Calculated properties

We ran r²SCAN+rVV10 on a ferroelectric Pca2_1 Hf$_{0.5}$Zr$_{0.5}$O$_2$(111) film sandwiched between Ru(0001) electrodes under short-circuit conditions (4 cation planes thick, ordered alloy, hcp Ru strained to fit the film, abrupt single-domain model, polarization counted from cubic fluorite, at the interface that the polarization points toward) (remark: not checked against measurements) and found that its areal density of contacts from the film's Hf to the electrode's Ru is 13.3 per nm², its shortest length of contacts from the film's Hf to the electrode's Ru is 2.98 Å and its mean length of contacts from the film's Hf to the electrode's Ru is 3.29 Å.